Cu₂GeSe₃ (space group Cc) (shear strain of +3.6% between the [100] and [010] directions) was studied in PBEsol, where its energy relative to the unstrained cell equals 2.839 meV/atom and its shear stress equals 1.176 GPa.
Within PBEsol, GaAl₃P₄ (space group Pmm2) (ε_biax = +1.5% in the (100) plane) is found to have an energy relative to the unstrained cell of 4.873 meV/atom and a mean in-plane stress, positive in tension of 2.590 GPa.
Within r2SCAN, Ti₂Fe₂Rh₂GaAl (space group P4̄m2) (shear strain of +6.75% between the [100] and [001] directions) is found to have an energy relative to the unstrained cell of 24.40 meV/atom and a shear stress of 8.866 GPa.
Within MEAM (force field), Fe5Co2Ni (space group R3m) (+2.4% biaxial strain in the (0001) plane) is found to have an energy relative to the unstrained cell of 15.90 meV/atom and a mean in-plane stress, positive in tension of 8.848 GPa.
Zr₃O (space group P6₃22) (ε_biax = -1% in the (0001) plane) was studied in SevenNet-l3i5 (machine-learned potential), where its energy relative to the unstrained cell equals 1.905 meV/atom and its mean in-plane stress, positive in tension equals -1.689 GPa.
tetragonal zircon BiVO₄ (space group I4₁/amd) (uniaxial [001] strain of +0.75%) was studied in PBEsol, where its energy relative to the unstrained cell equals 0.515 meV/atom and its uniaxial stress, positive in tension equals 1.603 GPa.
Within r2SCAN, Al₅As₄Sb (space group Imm2) (under biaxial strain of +3.6% in the (001) plane, other dimensions fixed) is found to have an energy relative to the unstrained cell of 29.11 meV/atom and a mean in-plane stress, positive in tension of 4.996 GPa.
Within PBEsol, Hg₂Cd₃Se₄Te (space group Imm2) (ε_biax = -2% in the (100) plane) (remark: doubtful: it relaxed to a cell whose proportions differ from the given one's by over 8%) is found to have an energy relative to the unstrained cell of 5.757 meV/atom and a mean in-plane stress, positive in tension of -1.468 GPa.